Computed values

At the binary-encounter-Bethe (BEB) theory on Hartree-Fock orbitals with an ωB97M-V threshold level, gaseous GeMe2I (name: iododimethylgermanium) (remark: not checked against measurements) shows a ⟨σ<sub>ion</sub> v⟩ for Maxwellian electrons at kT_e = 2 eV of 8.5e-16 m³/s, a ⟨σ<sub>ion</sub> v⟩ for Maxwellian electrons at kT_e = 3 eV of 5.4e-15 m³/s, a ⟨σ<sub>ion</sub> v⟩ for Maxwellian electrons at kT_e = 5 eV of 2.9e-14 m³/s and a ⟨σ<sub>ion</sub> v⟩ for Maxwellian electrons at kT_e = 10 eV of 1.2e-13 m³/s.
According to binary-encounter-Bethe (BEB) theory on Hartree-Fock orbitals with an ωB97M-V threshold, gaseous ZrCl(NH2)3 (name: triamidochlorozirconium) (remark: not checked against measurements; Hartree-Fock's electronic state may differ from DFT's) has a ⟨σ<sub>ion</sub> v⟩ for Maxwellian electrons at kT_e = 2 eV of 3.5e-16 m³/s, a ⟨σ<sub>ion</sub> v⟩ for Maxwellian electrons at kT_e = 3 eV of 3e-15 m³/s, a ⟨σ<sub>ion</sub> v⟩ for Maxwellian electrons at kT_e = 5 eV of 2e-14 m³/s and a ⟨σ<sub>ion</sub> v⟩ for Maxwellian electrons at kT_e = 10 eV of 1e-13 m³/s.
According to binary-encounter-Bethe (BEB) theory on Hartree-Fock orbitals with an ωB97M-V threshold, gaseous TeHEt (name: ethylhydridotellurium) (remark: not checked against measurements) has a ⟨σ<sub>ion</sub> v⟩ for Maxwellian electrons at kT_e = 2 eV of 7.5e-16 m³/s, a ⟨σ<sub>ion</sub> v⟩ for Maxwellian electrons at kT_e = 3 eV of 4.4e-15 m³/s, a ⟨σ<sub>ion</sub> v⟩ for Maxwellian electrons at kT_e = 5 eV of 2.2e-14 m³/s and a ⟨σ<sub>ion</sub> v⟩ for Maxwellian electrons at kT_e = 10 eV of 9.5e-14 m³/s.
According to binary-encounter-Bethe (BEB) theory on Hartree-Fock orbitals with an ωB97M-V threshold, gaseous TiH2 (name: titanium dihydride) (remark: not checked against measurements; Hartree-Fock's electronic state may differ from DFT's) has a ⟨σ<sub>ion</sub> v⟩ for Maxwellian electrons at kT_e = 2 eV of 4.6e-16 m³/s, a ⟨σ<sub>ion</sub> v⟩ for Maxwellian electrons at kT_e = 3 eV of 2.8e-15 m³/s, a ⟨σ<sub>ion</sub> v⟩ for Maxwellian electrons at kT_e = 5 eV of 1.4e-14 m³/s and a ⟨σ<sub>ion</sub> v⟩ for Maxwellian electrons at kT_e = 10 eV of 5.3e-14 m³/s.